DFT results

## technetium–iridium neutral-atom pair in isolation, unrestricted formalism, lowest electronic state obtained
scalar-relativistic CCSD(T) results
remark: unlike r2SCAN's
N↑ − N↓ at 0.35 Å separation: 2

## phosphorus–potassium neutral-atom pair in isolation, unrestricted formalism, lowest electronic state obtained
scalar-relativistic CCSD(T) results
remark: less sure, as one determinant describes the pair poorly; unlike r2SCAN's
N↑ − N↓ at 0.15 Å separation: 0.00
N↑ − N↓ at 0.2 Å separation: 0.00

## xenon–tungsten neutral-atom pair in isolation, unrestricted formalism, lowest electronic state obtained
scalar-relativistic LDA results
remark: unlike r2SCAN's
N↑ − N↓ at 0.6 Å separation: 2
N↑ − N↓ at 1.3 Å separation: 0.00
N↑ − N↓ at 2.2 Å separation: 4
N↑ − N↓ at 2.4 Å separation: 4

## niobium–osmium neutral-atom pair in isolation, unrestricted formalism, lowest electronic state obtained
scalar-relativistic r2SCAN results
remark: spin-contaminated, so the true ground state's may differ
N↑ − N↓ at 0.4 Å separation: 1
N↑ − N↓ at 2 Å separation: 1

## technetium–tellurium neutral-atom pair in isolation, unrestricted formalism, lowest electronic state obtained
scalar-relativistic MP2 results
remark: unlike r2SCAN's
N↑ − N↓ at 1.2 Å separation: 1
N↑ − N↓ at 1.8 Å separation: 1

## rhodium–platinum neutral-atom pair in isolation, unrestricted formalism, lowest electronic state obtained
scalar-relativistic CCSD(T) results
remark: unlike r2SCAN's
N↑ − N↓ at 1.3 Å separation: 1

## oxygen–copper neutral-atom pair in isolation, unrestricted formalism, lowest electronic state obtained
scalar-relativistic r2SCAN results
N↑ − N↓ at 0.125 Å separation: 1
N↑ − N↓ at 0.15 Å separation: 1
N↑ − N↓ at 0.2 Å separation: 1
N↑ − N↓ at 0.25 Å separation: 1
N↑ − N↓ at 0.3 Å separation: 1
N↑ − N↓ at 0.35 Å separation: 1

## sulfur–argon neutral-atom pair in isolation, unrestricted formalism, lowest electronic state obtained
scalar-relativistic r2SCAN results
N↑ − N↓ at 1 Å separation: 0.00
N↑ − N↓ at 1.1 Å separation: 0.00
N↑ − N↓ at 1.2 Å separation: 0.00
N↑ − N↓ at 1.3 Å separation: 0.00
N↑ − N↓ at 1.4 Å separation: 0.00
N↑ − N↓ at 1.5 Å separation: 0.00

## an isolated pair of neutral Ni and Pt atoms, lowest electronic state found, spin-unrestricted
scalar-relativistic r2SCAN results
N↑ − N↓ at 1.4 Å separation: 2
N↑ − N↓ at 1.5 Å separation: 2
N↑ − N↓ at 1.6 Å separation: 2
N↑ − N↓ at 1.8 Å separation: 2
N↑ − N↓ at 2 Å separation: 2

## technetium–lutetium neutral-atom pair in isolation, unrestricted formalism, lowest electronic state obtained
scalar-relativistic CCSD(T) results
remark: unlike r2SCAN's
N↑ − N↓ at 0.4 Å separation: 2

## phosphorus–tin neutral-atom pair in isolation, unrestricted formalism, lowest electronic state obtained
scalar-relativistic r2SCAN results
N↑ − N↓ at 2 Å separation: 1
N↑ − N↓ at 2.2 Å separation: 1

## xenon–lanthanum neutral-atom pair in isolation, unrestricted formalism, lowest electronic state obtained
scalar-relativistic MP2 results
remark: unlike r2SCAN's
N↑ − N↓ at 3.75 Å separation: 1

## silicon–iron neutral-atom pair in isolation, unrestricted formalism, lowest electronic state obtained
scalar-relativistic r2SCAN results
N↑ − N↓ at 1.1 Å separation: 0.00
N↑ − N↓ at 1.2 Å separation: 2
N↑ − N↓ at 1.3 Å separation: 2
N↑ − N↓ at 1.4 Å separation: 2
N↑ − N↓ at 1.5 Å separation: 2
N↑ − N↓ at 1.6 Å separation: 2

## potassium–titanium neutral-atom pair in isolation, unrestricted formalism, lowest electronic state obtained
scalar-relativistic CCSD(T) results
remark: unlike r2SCAN's
N↑ − N↓ at 0.3 Å separation: 1

## bromine–thallium neutral-atom pair in isolation, unrestricted formalism, lowest electronic state obtained
scalar-relativistic Hartree-Fock results
remark: unlike r2SCAN's
N↑ − N↓ at 0.45 Å separation: 2
N↑ − N↓ at 0.5 Å separation: 2
N↑ − N↓ at 0.7 Å separation: 0.00

## magnesium–thallium neutral-atom pair in isolation, unrestricted formalism, lowest electronic state obtained
scalar-relativistic r2SCAN results
N↑ − N↓ at 0.25 Å separation: 1
N↑ − N↓ at 0.3 Å separation: 1
N↑ − N↓ at 0.35 Å separation: 1
N↑ − N↓ at 0.4 Å separation: 1
N↑ − N↓ at 0.45 Å separation: 1
N↑ − N↓ at 0.5 Å separation: 1